First-principles data

| Crystal | Symmetry | Case | Method | Result |
|---|---|---|---|---|
| Ti2CCl2 | P-3m1 | - | r²SCAN+rVV10 | share of sunlight that a flat surface absorbs 56 %; plasmonic quality −ε1/ε2 at 633 nm 0.00; reflectance at 633 nm 35 % |
| Au₂Mg | Cmcm | - | r²SCAN | share of sunlight that a flat surface absorbs 22 %; plasmonic quality −ε1/ε2 at 633 nm 1.49; reflectance at 633 nm 79 %; transmittance of daylight through a film 10 nm thick 33 % |
| GaZn₄Cu₅ | R3̄m | - | r²SCAN | share of sunlight that a flat surface absorbs 23 %; plasmonic quality −ε1/ε2 at 800 nm 7.26; reflectance at 800 nm 95 %; transmittance of daylight through a film 10 nm thick 38 %; contrast of the reflectance between polarisations at 800 nm 0 points; ratio of the second-greatest to the greatest of the three principal plasma energies 1 |
| SnPd₂Po | P6̄m2 | - | r²SCAN | share of sunlight that a flat surface absorbs 34 %; plasmonic quality −ε1/ε2 at 633 nm 0.63; reflectance at 633 nm 67 %; transmittance of daylight through a film 10 nm thick 25 % |
| Co₄YCaB₄ | P4/mmm | - | r²SCAN | share of sunlight that a flat surface absorbs 51 %; plasmonic quality −ε1/ε2 at 633 nm 0.00; reflectance at 633 nm 43 %; contrast of the reflectance between polarisations at 633 nm 16 points; ratio of the second-greatest to the greatest of the three principal plasma energies 1 |
| SnIn₄ | P3̄m1 | - | r²SCAN+rVV10 | share of sunlight that a flat surface absorbs 10 %; plasmonic quality −ε1/ε2 at 633 nm 2.80; reflectance at 633 nm 91 %; transmittance of daylight through a film 10 nm thick 13 %; contrast of the reflectance between polarisations at 633 nm 2 points; mean ε2 of the transitions between bands from 800 to 2500 nm 88.3 |
| SrMgHg2 | Fm-3m | - | r²SCAN | share of sunlight that a flat surface absorbs 20 %; plasmonic quality −ε1/ε2 at 633 nm 2.51; reflectance at 633 nm 84 %; transmittance of daylight through a film 10 nm thick 51 %; contrast of the reflectance between polarisations at 633 nm 0 points |
| TaGa₃Si₂N₄ | P6̄m2 | - | r²SCAN+rVV10 | share of sunlight that a flat surface absorbs 25 %; plasmonic quality −ε1/ε2 at 633 nm 0.65; reflectance at 633 nm 79 %; transmittance of daylight through a film 10 nm thick 47 %; contrast of the reflectance between polarisations at 633 nm 43 points |
| Ni₃Zr₂Si₄ | Cmce | - | r²SCAN | share of sunlight that a flat surface absorbs 47 %; plasmonic quality −ε1/ε2 at 633 nm 0.00; reflectance at 633 nm 49 %; transmittance of daylight through a film 10 nm thick 26 %; contrast of the reflectance between polarisations at 633 nm 4 points; ratio of the second-greatest to the greatest of the three principal plasma energies 0.92 |
| Pt₂Rb | Fd3̄m | - | r²SCAN | share of sunlight that a flat surface absorbs 41 %; plasmonic quality −ε1/ε2 at 633 nm 0.00; reflectance at 633 nm 58 %; transmittance of daylight through a film 10 nm thick 20 %; contrast of the reflectance between polarisations at 633 nm 0 points; mean ε2 of the transitions between bands from 800 to 2500 nm 20.4 |
| Sn₃NiAc | Cmmm | - | r²SCAN | share of sunlight that a flat surface absorbs 45 %; plasmonic quality −ε1/ε2 at 633 nm 0.00; reflectance at 633 nm 54 %; transmittance of daylight through a film 10 nm thick 26 %; contrast of the reflectance between polarisations at 633 nm 3 points; mean ε2 of the transitions between bands from 800 to 2500 nm 30.1 |
| CaHgC4 | P6/mmm | - | r²SCAN | share of sunlight that a flat surface absorbs 50 %; plasmonic quality −ε1/ε2 at 532 nm 0.27; reflectance at 532 nm 44 %; transmittance of daylight through a film 10 nm thick 36 % |
| Ca4Pt3 | P4/mmm | - | r²SCAN | share of sunlight that a flat surface absorbs 35 %; plasmonic quality −ε1/ε2 at 633 nm 1.08; reflectance at 633 nm 72 %; transmittance of daylight through a film 10 nm thick 42 % |
| Pb₂Tl₂Ba | I4/mmm | - | r²SCAN | share of sunlight that a flat surface absorbs 41 %; plasmonic quality −ε1/ε2 at 532 nm 0.08; reflectance at 532 nm 54 %; transmittance of daylight through a film 10 nm thick 21 %; contrast of the reflectance between polarisations at 532 nm 19 points |
| PdBi | P63/mmc | - | r²SCAN | share of sunlight that a flat surface absorbs 26 %; plasmonic quality −ε1/ε2 at 800 nm 1.18; reflectance at 800 nm 80 %; transmittance of daylight through a film 10 nm thick 29 % |
| GaIrTh | P6̄2m | - | r²SCAN | share of sunlight that a flat surface absorbs 44 %; plasmonic quality −ε1/ε2 at 800 nm 0.00; reflectance at 800 nm 55 %; transmittance of daylight through a film 10 nm thick 26 % |
| YPdZn | Pnma | - | r²SCAN | share of sunlight that a flat surface absorbs 38 %; plasmonic quality −ε1/ε2 at 633 nm 0.49; reflectance at 633 nm 60 %; transmittance of daylight through a film 10 nm thick 33 %; contrast of the reflectance between polarisations at 633 nm 8 points |
| InPd₂Th₂ | P4/mbm | - | r²SCAN | share of sunlight that a flat surface absorbs 41 %; plasmonic quality −ε1/ε2 at 633 nm 0.09; reflectance at 633 nm 55 %; transmittance of daylight through a film 10 nm thick 26 % |
| niobium ditelluride | Fd3̄m | - | r²SCAN+rVV10 | share of sunlight that a flat surface absorbs 55 %; redness a* less yellowness b* 13 |
| TlTh₃C | Pm3̄m | - | r²SCAN | share of sunlight that a flat surface absorbs 40 %; plasmonic quality −ε1/ε2 at 450 nm 0.30; reflectance at 450 nm 55 %; contrast of the reflectance between polarisations at 450 nm 0 points |
| Au2GaAl3 | P-4m2 | - | r²SCAN | share of sunlight that a flat surface absorbs 30 %; plasmonic quality −ε1/ε2 at 633 nm 0.95; reflectance at 633 nm 58 %; transmittance of daylight through a film 10 nm thick 56 %; contrast of the reflectance between polarisations at 633 nm 2 points; ratio of the second-greatest to the greatest of the three principal plasma energies 1 |
| Chevrel phase Mo₆CdS₈ | - | - | r²SCAN | share of sunlight that a flat surface absorbs 59 %; plasmonic quality −ε1/ε2 at 633 nm 0.00; reflectance at 633 nm 44 %; transmittance of daylight through a film 10 nm thick 30 %; contrast of the reflectance between polarisations at 633 nm 4 points; ratio of the second-greatest to the greatest of the three principal plasma energies 0.88 |
| PtMgGe | F4̄3m | - | r²SCAN | share of sunlight that a flat surface absorbs 25 %; plasmonic quality −ε1/ε2 at 532 nm 2.16; reflectance at 532 nm 75 %; transmittance of daylight through a film 10 nm thick 58 %; contrast of the reflectance between polarisations at 532 nm 0 points; ratio of the second-greatest to the greatest of the three principal plasma energies 1 |
| Li2Mg6Si3 | Immm | - | r²SCAN | share of sunlight that a flat surface absorbs 44 %; plasmonic quality −ε1/ε2 at 300 nm 1.30; reflectance at 300 nm 72 %; transmittance of daylight through a film 10 nm thick 22 %; contrast of the reflectance between polarisations at 300 nm 3 points |
| HfSiS | P4/nmm | - | r²SCAN+rVV10 | share of sunlight that a flat surface absorbs 54 %; plasmonic quality −ε1/ε2 at 633 nm 0.00; reflectance at 633 nm 44 %; transmittance of daylight through a film 10 nm thick 33 %; contrast of the reflectance between polarisations at 633 nm 6 points |
| Li2Hg3PbBi4 | P4/mmm | - | r²SCAN+rVV10 | share of sunlight that a flat surface absorbs 12 %; plasmonic quality −ε1/ε2 at 633 nm 2.94; reflectance at 633 nm 90 %; transmittance of daylight through a film 10 nm thick 26 %; contrast of the reflectance between polarisations at 633 nm 4 points; ratio of the second-greatest to the greatest of the three principal plasma energies 1 |
| PtMg₂Sb | F4̄3m | - | r²SCAN | share of sunlight that a flat surface absorbs 39 %; plasmonic quality −ε1/ε2 at 633 nm 0.32; reflectance at 633 nm 64 %; transmittance of daylight through a film 10 nm thick 20 % |
| SnTi₂ | P6₃/mmc | - | r²SCAN+rVV10 | share of sunlight that a flat surface absorbs 45 %; plasmonic quality −ε1/ε2 at 633 nm 0.00; reflectance at 633 nm 51 %; transmittance of daylight through a film 10 nm thick 24 %; contrast of the reflectance between polarisations at 633 nm 1 points |
| PdRhBa | Imma | - | r²SCAN | share of sunlight that a flat surface absorbs 47 %; plasmonic quality −ε1/ε2 at 633 nm 0.00; reflectance at 633 nm 53 %; transmittance of daylight through a film 10 nm thick 29 %; contrast of the reflectance between polarisations at 633 nm 6 points; mean ε2 of the transitions between bands from 800 to 2500 nm 25.6 |
| Tl₃MgCa₂ | P3̄m1 | - | r²SCAN | share of sunlight that a flat surface absorbs 22 %; plasmonic quality −ε1/ε2 at 250 nm 1.14; reflectance at 250 nm 58 %; transmittance of daylight through a film 10 nm thick 45 % |
| zinc-blende InSb | F-43m | wavelength: 250, thickness: 10 | GGA-PBEsol | share of sunlight that a flat surface absorbs 56 %; transmittance of daylight through a film 10 nm thick 33 %; width of the hyperbolic range of photon energy 0.00 eV; contrast of the reflectance between polarisations at 250 nm 0 points |
| Ta2VSiC | Cmcm | - | r²SCAN | share of sunlight that a flat surface absorbs 44 %; plasmonic quality −ε1/ε2 at 450 nm 0.00; reflectance at 450 nm 48 %; contrast of the reflectance between polarisations at 450 nm 2 points |